Computed values

With r²SCAN, we obtain for an O atom (bonded to 2 Ga and 2 Zn; 3.19 Å from the defect) at interstitial H (charge +1; as a hydroxyl; nearest metals Zn at 2.4 Å, Zn at 2.5 Å, Zn at 2.6 Å, Zn at 3.2 Å and Zn at 3.2 Å) in amorphous Ga-Zn oxide (Ga:Zn = 1:2) (remark: such values missed their lab check; a learned potential made the glass) a ¹⁷O quadrupole coupling C_Q (eQV_zz/h) of 3.82 MHz and a η (EFG) of 0.41.
Calculations on an O atom (bonded to 3 Ga; 2.62 Å from the defect) at an O vacancy holding one H (charge -1; as H on metal; the missing O was bonded to 1 In and 2 Ga; nearest metals In at 1.8 Å, Ga at 2.0 Å, Ga at 2.2 Å, Ga at 3.3 Å and Ga at 3.5 Å) in amorphous indium gallium oxide with an atomic In:Ga ratio of 1:5 with HSE06 on r2SCAN geometries (remark: such values missed their lab check; a learned potential made the glass; metals trap two of the electrons, and in HSE06 such forms are almost never as stable as charge +1) yield a ¹⁷O quadrupole coupling C_Q (eQV_zz/h) of 5.53 MHz.
Calculations on an O atom (bonded to 2 In and 2 Zn; 3.57 Å from the defect) at interstitial H (charge -1; as H on metal; nearest metals Zn at 1.6 Å, Zn at 2.4 Å, In at 2.7 Å, In at 3.3 Å and In at 3.4 Å) in amorphous indium zinc oxide with an atomic In:Zn ratio of 2:1 with LAK on r2SCAN geometries (remark: such values missed their lab check; a learned potential made the glass; usually not the lowest form at this charge) yield a ¹⁷O quadrupole coupling C_Q (eQV_zz/h) of -1.65 MHz.
Calculations on an O atom (bonded to 3 In and 1 Zn; 3.79 Å from the defect) at an O vacancy (charge 0; the missing O was bonded to 3 In and 1 Zn; nearest metals In at 1.8 Å, In at 2.1 Å, Zn at 2.4 Å, In at 2.4 Å and Ga at 2.9 Å) in non-crystalline In–Ga–Zn oxide with [In]:[Ga]:[Zn] = 3:1:1 with LAK on r2SCAN geometries (remark: such values missed their lab check; a learned potential made the glass) yield a ¹⁷O quadrupole coupling C_Q (eQV_zz/h) of 1.62 MHz.
Calculations on an O atom (bonded to 3 In and 1 Ga; 2.68 Å from the defect) at an O vacancy holding one H (charge -1; as H on metal; the missing O was bonded to 3 In; nearest metals In at 1.9 Å, In at 2.0 Å, In at 2.4 Å, In at 3.0 Å and Ga at 3.5 Å) in amorphous In-Ga-Zn oxide (In:Ga:Zn = 3:2:1) with HSE06 on r2SCAN geometries (remark: such values missed their lab check; a learned potential made the glass; metals trap two of the electrons, and in HSE06 such forms are almost never as stable as charge +1; the sign means little, as η is near 1) yield a ¹⁷O quadrupole coupling C_Q (eQV_zz/h) of 2.14 MHz.
With r²SCAN, we obtain for an O atom (bonded to 1 In and 2 Ga; 3.02 Å from the defect) at an O vacancy (charge 0; the missing O was bonded to 2 In and 2 Zn; nearest metals Zn at 1.4 Å, In at 1.8 Å, Zn at 2.3 Å, In at 3.1 Å and Zn at 3.2 Å) in non-crystalline In–Ga–Zn oxide with [In]:[Ga]:[Zn] = 1:3:2 (remark: such values missed their lab check; a learned potential made the glass) a ¹⁷O quadrupole coupling C_Q (eQV_zz/h) of 5.87 MHz and a η (EFG) of 0.10.
With HSE06 on r2SCAN geometries, we obtain for an O atom (bonded to 4 Zn at 1.95 to 2.05 Å) in non-crystalline In–Ga–Zn oxide with [In]:[Ga]:[Zn] = 1:1:4 (defect-free, quenched sample 6) (remark: such values missed their lab check; a learned potential made the glass) a ¹⁷O quadrupole coupling C_Q (eQV_zz/h) of 2.33 MHz.
Calculations on an O atom (bonded to 3 In and 1 Zn at 2.03 to 2.21 Å) in non-crystalline In–Ga–Zn oxide with [In]:[Ga]:[Zn] = 10:1:1 (defect-free, quenched sample 7) with r²SCAN (remark: such values missed their lab check; a learned potential made the glass) yield a ¹⁷O quadrupole coupling C_Q (eQV_zz/h) of 2.09 MHz and a η (EFG) of 0.74.
With HSE06 on r2SCAN geometries, we obtain for an O atom (bonded to 2 In and 1 Zn at 1.89 to 2.10 Å) in amorphous In-Ga-Zn oxide (In:Ga:Zn = 5:1:3) (defect-free, quenched sample 5) (remark: such values missed their lab check; a learned potential made the glass; the sign means little, as η is near 1) a ¹⁷O quadrupole coupling C_Q (eQV_zz/h) of 3.44 MHz.
With HSE06 on r2SCAN geometries, we obtain for an O atom (bonded to 2 In and 1 Ga; to 2 In and 2 Ga without the defect; 2.13 Å from the defect) at an O vacancy holding one H (charge +1; as H on metal; the missing O was bonded to 1 In, 1 Ga and 2 Zn; nearest metals Zn at 1.9 Å, Zn at 2.0 Å, Ga at 2.1 Å, In at 2.4 Å and In at 3.3 Å) in non-crystalline In–Ga–Zn oxide with [In]:[Ga]:[Zn] = 2:3:1 (remark: such values missed their lab check; a learned potential made the glass; the sign means little, as η is near 1) a ¹⁷O quadrupole coupling C_Q (eQV_zz/h) of -4.07 MHz.
Calculations on an O atom (bonded to 3 In; to 3 In and 1 Ga without the defect; 2.73 Å from the defect) at an O vacancy holding one H (charge -1; as H on metal; the missing O was bonded to 1 In and 2 Ga; nearest metals Ga at 1.6 Å, In at 1.7 Å, Ga at 2.1 Å, In at 3.5 Å and In at 3.6 Å) in non-crystalline In–Ga–Zn oxide with [In]:[Ga]:[Zn] = 4:1:1 with LAK on r2SCAN geometries (remark: such values missed their lab check; a learned potential made the glass; it may ionize in a larger cell; metals trap two of the electrons, and in HSE06 such forms are almost never as stable as charge +1) yield a ¹⁷O quadrupole coupling C_Q (eQV_zz/h) of 2.54 MHz.
Calculations on an O atom (bonded to 2 Ga and 1 Zn; 3.41 Å from the defect) at an O vacancy holding one H (charge +1; as H on metal; the missing O was bonded to 3 Ga; nearest metals Ga at 1.9 Å, Ga at 2.4 Å, Ga at 2.8 Å, Zn at 2.9 Å and Zn at 3.4 Å) in amorphous gallium zinc oxide with an atomic Ga:Zn ratio of 1:1 with r²SCAN (remark: such values missed their lab check; a learned potential made the glass) yield a ¹⁷O quadrupole coupling C_Q (eQV_zz/h) of 4.72 MHz and a η (EFG) of 0.02.